DFT results

crystal & space group & method & result \\
\hline
SrBe$_{6}$ON$_{4}$ & C2/c, #15 & r2SCAN & 2p orbital population per O atom (occupied states) 5.1; VBM-referenced center of mass of the occupied O 2p partial DOS -3.59 eV; 2p orbital population per N atom (occupied states) 4.4; VBM-referenced center of mass of the occupied N 2p partial DOS -2.93 eV \\
Y$_{2}$ZnInAl & P2$_{1}$/m, #11 & r2SCAN & 5p orbital population per In atom (occupied states) 2.5; occupied In 5p band centre relative to E$_{F}$ -2.36 eV; 3p orbital population per Al atom (occupied states) 2.4; occupied Al 3p band centre relative to E$_{F}$ -2.82 eV \\
Cu$_{5}$Au & Cmmm, #65 & r2SCAN & 3d orbital population per Cu atom (occupied states) 9.8; occupied Cu 3d band centre relative to E$_{F}$ -2.87 eV; 5d orbital population per Au atom (occupied states) 9.7; occupied Au 5d band centre relative to E$_{F}$ -5.28 eV \\
ScZrCu$_{2}$Sn$_{2}$ & P3m1, #156 & r2SCAN & 5s orbital population per Sn atom (occupied states) 1.4; occupied Sn 5s band centre relative to E$_{F}$ -8.41 eV; 5p orbital population per Sn atom (occupied states) 3.3; occupied Sn 5p band centre relative to E$_{F}$ -3.24 eV \\
Sc$_{2}$HfTi$_{3}$N$_{6}$ & C2/m, #12 & r2SCAN & 2p orbital population per N atom (occupied states) 4.2; occupied N 2p band centre relative to E$_{F}$ -5.04 eV \\
La$_{5}$Cu$_{2}$Ge & I4/mcm, #140 & r2SCAN & 4s orbital population per Ge atom (occupied states) 1.4; occupied Ge 4s band centre relative to E$_{F}$ -7.94 eV; 4p orbital population per Ge atom (occupied states) 3.0; occupied Ge 4p band centre relative to E$_{F}$ -1.79 eV \\
PaZrI$_{6}$ & P$\bar{3}$1m, #162 & r2SCAN+rVV10 & 6d orbital population per Pa atom (occupied states) 2.5; 5f orbital population per Pa atom (occupied states) 1.9; VBM-referenced center of mass of the occupied Pa 5f partial DOS -0.82 eV; 4d orbital population per Zr atom (occupied states) 2.9; VBM-referenced center of mass of the occupied Zr 4d partial DOS -3.09 eV; 5p orbital population per I atom (occupied states) 5.2 \\
Sr$_{2}$Pd$_{4}$AuSn$_{3}$ & P$\bar{4}$m2, #115 & r2SCAN & 4d orbital population per Pd atom (occupied states) 9.4; occupied Pd 4d band centre relative to E$_{F}$ -3.11 eV; 5d orbital population per Au atom (occupied states) 9.8; occupied Au 5d band centre relative to E$_{F}$ -4.28 eV; 5s orbital population per Sn atom (occupied states) 1.5; occupied Sn 5s band centre relative to E$_{F}$ -7.56 eV \\
Ba$_{2}$Zn$_{2}$Si & C2/m, #12 & r2SCAN & 5p orbital population per Ba atom (occupied states) 6.0; occupied Ba 5p band centre relative to E$_{F}$ -13.94 eV; 3d orbital population per Zn atom (occupied states) 10; occupied Zn 3d band centre relative to E$_{F}$ -7.24 eV; 3p orbital population per Si atom (occupied states) 4.3; occupied Si 3p band centre relative to E$_{F}$ -1.81 eV \\
ZrVW & Imma, #74 & r2SCAN & 4d orbital population per Zr atom (occupied states) 3.0; occupied Zr 4d band centre relative to E$_{F}$ -1.32 eV; 3d orbital population per V atom (occupied states) 3.9; occupied V 3d band centre relative to E$_{F}$ -1.16 eV; 5d orbital population per W atom (occupied states) 5.1; occupied W 5d band centre relative to E$_{F}$ -1.86 eV \\
LaAgAu$_{2}$ & Pmmn, #59 & r2SCAN & 5d orbital population per Au atom (occupied states) 9.6; occupied Au 5d band centre relative to E$_{F}$ -4.66 eV \\
GaTi4N3 & P63/mmc & r2SCAN & 2p orbital population per N atom (occupied states) 4.2; occupied N 2p band centre relative to E$_{F}$ -5.62 eV \\
ScCo$_{4}$Sn$_{6}$ & I$\bar{4}$2m, #121 & r2SCAN & 5p orbital population per Sn atom (occupied states) 2.7; occupied Sn 5p band centre relative to E$_{F}$ -3.81 eV \\
Hf$_{2}$Pt$_{3}$Zn & P4mm, #99 & r2SCAN & 5d orbital population per Hf atom (occupied states) 3.1; occupied Hf 5d band centre relative to E$_{F}$ -3.32 eV; 5d orbital population per Pt atom (occupied states) 9.0; occupied Pt 5d band centre relative to E$_{F}$ -3.73 eV; 3d orbital population per Zn atom (occupied states) 9.9; occupied Zn 3d band centre relative to E$_{F}$ -7.74 eV \\
Li2Cu2NpTe4 & C2/m & r2SCAN+rVV10 & 3d orbital population per Cu atom (occupied states) 9.8; occupied Cu 3d band centre relative to E$_{F}$ -2.60 eV; 6d orbital population per Np atom (occupied states) 2.4; 5f orbital population per Np atom (occupied states) 4.1; occupied Np 5f band centre relative to E$_{F}$ -0.88 eV; 5s orbital population per Te atom (occupied states) 1.7 \\
C$_{7}$H$_{7}$BrN$_{2}$O & P$\bar{1}$, #2 & r2SCAN+rVV10 & 2p orbital population per N atom (occupied states) 3.2; VBM-referenced center of mass of the occupied N 2p partial DOS -6.32 eV; 4p orbital population per Br atom (occupied states) 5.7; VBM-referenced center of mass of the occupied Br 4p partial DOS -0.30 eV \\
Sc$_{5}$HfPd$_{4}$ & P4/mmm, #123 & r2SCAN & 3d orbital population per Sc atom (occupied states) 1.8; occupied Sc 3d band centre relative to E$_{F}$ -2.12 eV; 5d orbital population per Hf atom (occupied states) 3.2; occupied Hf 5d band centre relative to E$_{F}$ -1.06 eV; 4d orbital population per Pd atom (occupied states) 9.3; occupied Pd 4d band centre relative to E$_{F}$ -3.71 eV \\
Zr$_{4}$Pt$_{2}$N & Fd$\bar{3}$m, #227 & r2SCAN & 4d orbital population per Zr atom (occupied states) 2.9; occupied Zr 4d band centre relative to E$_{F}$ -2.73 eV; 5d orbital population per Pt atom (occupied states) 8.8; occupied Pt 5d band centre relative to E$_{F}$ -4.15 eV; 2p orbital population per N atom (occupied states) 4.1; occupied N 2p band centre relative to E$_{F}$ -4.59 eV \\
La3Pt5Zn6 & Pmmn & r2SCAN & 3d orbital population per Zn atom (occupied states) 10; occupied Zn 3d band centre relative to E$_{F}$ -7.42 eV \\
Mg$_{2}$MnSbO$_{6}$ & P2$_{1}$/m, #11 & r2SCAN+U & 2p orbital population per O atom (occupied states) 5.2; VBM-referenced center of mass of the occupied O 2p partial DOS -3.37 eV \\
LiMgInMo$_{3}$O$_{12}$ & P$\bar{1}$, #2 & r2SCAN & 5s orbital population per In atom (occupied states) 0.5; VBM-referenced center of mass of the occupied In 5s partial DOS -5.57 eV; 5p orbital population per In atom (occupied states) 0.7; VBM-referenced center of mass of the occupied In 5p partial DOS -3.93 eV; 4d orbital population per Mo atom (occupied states) 3.4; VBM-referenced center of mass of the occupied Mo 4d partial DOS -3.68 eV \\
RuAu$_{3}$Zn$_{6}$ & P2$_{1}$/m, #11 & r2SCAN & 4d orbital population per Ru atom (occupied states) 8.0; occupied Ru 4d band centre relative to E$_{F}$ -1.92 eV; 5d orbital population per Au atom (occupied states) 9.8; occupied Au 5d band centre relative to E$_{F}$ -5.19 eV; 3d orbital population per Zn atom (occupied states) 10; occupied Zn 3d band centre relative to E$_{F}$ -7.69 eV \\
Ca$_{2}$AgGa$_{4}$Al$_{3}$ & P$\bar{4}$m2, #115 & r2SCAN & 3p orbital population per Al atom (occupied states) 2.3; occupied Al 3p band centre relative to E$_{F}$ -3.48 eV \\
ZrNbMo & Imma, #74 & r2SCAN & 4d orbital population per Zr atom (occupied states) 2.9; occupied Zr 4d band centre relative to E$_{F}$ -1.23 eV; 4d orbital population per Nb atom (occupied states) 4.3; occupied Nb 4d band centre relative to E$_{F}$ -1.68 eV; 4d orbital population per Mo atom (occupied states) 5.3; occupied Mo 4d band centre relative to E$_{F}$ -1.80 eV \\
CuNb$_{2}$Te$_{4}$ & C2/m, #12 & r2SCAN & 5p orbital population per Te atom (occupied states) 4.3; occupied Te 5p band centre relative to E$_{F}$ -3.30 eV \\
SrCaZnSb$_{2}$ & Cmc2$_{1}$, #36 & r2SCAN+rVV10 & 3d orbital population per Zn atom (occupied states) 10; VBM-referenced center of mass of the occupied Zn 3d partial DOS -7.51 eV; 5s orbital population per Sb atom (occupied states) 1.8; VBM-referenced center of mass of the occupied Sb 5s partial DOS -9.24 eV; 5p orbital population per Sb atom (occupied states) 4.8; VBM-referenced center of mass of the occupied Sb 5p partial DOS -2.16 eV \\
hafnium diarsenide (HfAs$_{2}$) & Pnma, #62 & r2SCAN & 5d orbital population per Hf atom (occupied states) 3.0; occupied Hf 5d band centre relative to E$_{F}$ -3.71 eV; 4s orbital population per As atom (occupied states) 1.6; occupied As 4s band centre relative to E$_{F}$ -11.52 eV; 4p orbital population per As atom (occupied states) 3.5; occupied As 4p band centre relative to E$_{F}$ -3.94 eV \\
Ba2MgZn3In4 & P-4m2 & r2SCAN & 5p orbital population per Ba atom (occupied states) 6.0; occupied Ba 5p band centre relative to E$_{F}$ -13.61 eV; 3d orbital population per Zn atom (occupied states) 10; occupied Zn 3d band centre relative to E$_{F}$ -7.26 eV; 5s orbital population per In atom (occupied states) 1.5; occupied In 5s band centre relative to E$_{F}$ -5.30 eV \\
V$_{4}$O$_{3}$F$_{9}$ & P1, #1 & r2SCAN+U & 3d orbital population per V atom (occupied states) 2.9; VBM-referenced center of mass of the occupied V 3d partial DOS -3.49 eV; 2p orbital population per O atom (occupied states) 4.6; VBM-referenced center of mass of the occupied O 2p partial DOS -3.93 eV; 2p orbital population per F atom (occupied states) 5.6; VBM-referenced center of mass of the occupied F 2p partial DOS -4.91 eV \\
SrGaSn & P6$_{3}$/mmc, #194 & r2SCAN & 5p orbital population per Sn atom (occupied states) 3.3; occupied Sn 5p band centre relative to E$_{F}$ -2.57 eV \\
CaAuInGa & C2/m, #12 & r2SCAN & 4s orbital population per Ga atom (occupied states) 1.3; occupied Ga 4s band centre relative to E$_{F}$ -6.45 eV; 4p orbital population per Ga atom (occupied states) 2.6; occupied Ga 4p band centre relative to E$_{F}$ -2.93 eV \\
MoTeO$_{6}$ & R$\bar{3}$, #148 & r2SCAN & 2p orbital population per O atom (occupied states) 4.9; VBM-referenced center of mass of the occupied O 2p partial DOS -2.34 eV \\